DFT results

DFT (r2SCAN) run on zinc-blende GaSb (space group F-43m) finished: net magnetic moment = 0.0 μB/atom
DFT (r2SCAN) run on orthorhombic PrThCo4 (space group Pmmm) (remark: 4f moments left out) finished: net magnetic moment = 0.0 μB/atom
DFT (r2SCAN) run on Na5BiO5 (space group C2/m) finished: net magnetic moment = 0.0 μB/atom
r²SCAN+rVV10 run on orthorhombic RbSrTaS4 (space group Pnma) finished: net magnetic moment = 0.0 μB/atom